According to DFT (PBEsol), BeZnSi2As4 (C2) has a hole mass (harmonic mean over directions) of 0.211 m_e and an energy relative to the I-4 order of 0.283 meV/atom.
According to PBEsol+D3, C6N6O3 (P21, #4) (remark: doubtful) has a hole mass (harmonic mean over directions) of 7.369 m_e.
At the rev-vdW-DF2 level, C2H6Cl5SeTa (Cmc21, #36) (pressure: 1 GPa) shows a hole mass (harmonic mean over directions) of 4.804 m_e.
According to r²SCAN+D3(BJ), C10H7I2NO3S (P-1, #2) (remark: doubtful) has a hole mass (harmonic mean over directions) of 4.185 m_e.
At the rev-vdW-DF2 level, BiN9 (R-3, #148) shows a hole mass (harmonic mean over directions) of 2.880 m_e.
At the TPSS level, ordered MgZnSi0.5Ge0.5O4 (Cm, #8) (remark: doubtful) shows a hole mass (harmonic mean over directions) of 3.366 m_e.
According to r²SCAN+D3(BJ), C6H4FNO2 (P1) (at 2 GPa) (remark: doubtful) has a hole mass (harmonic mean over directions) of 2.192 m_e.
According to rVV10, SrGe3Te4 (Pm, #6) has a hole mass (harmonic mean over directions) of 0.260 m_e and a median energy of the optical transitions of 2.037 eV.
At the DFT (r2SCAN) level, CuSiSbS (R3m, #160) shows a hole mass (harmonic mean over directions) of 0.289 m_e and a median energy of the optical transitions of 3.813 eV.
According to mTASK, TiSHCl (R3m, #160) has a hole mass (harmonic mean over directions) of 1.057 m_e.
At the DFT (r2SCAN) level, CuNbO3 (P21/c, #14) (remark: doubtful) shows a hole mass (harmonic mean over directions) of 2.451 m_e.
According to DFT (PBEsol), KHSe (P21/m) has a hole mass (harmonic mean over directions) of 0.720 m_e, a shear modulus (Hill average) of 5.96 GPa, a Young's modulus (Hill average) of 15.61 GPa, a Poisson's ratio (Hill average) of 0.309 and a longitudinal speed of sound in a polycrystal of 2.840 km/s.
According to MN15-L, Zn3Se2Te (I-4m2, #119) has a hole mass (harmonic mean over directions) of 0.283 m_e and a median energy of the optical transitions of 5.455 eV.
According to DFT (r2SCAN), Li3PSe4 (Pmn21, #31) has a hole mass (harmonic mean over directions) of 1.165 m_e.
According to SCAN, In3Al2PSb4 (C2) has a hole mass (harmonic mean over directions) of 0.101 m_e.
According to r²SCAN+D3(BJ), HP1-SiS2 (P21/c, #14) (uniaxial [001] strain of -3.6%, laterally clamped) has a hole mass (harmonic mean over directions) of 1.227 m_e, an energy relative to the unstrained cell of 8.299 meV/atom and a uniaxial stress, positive in tension of -3.268 GPa.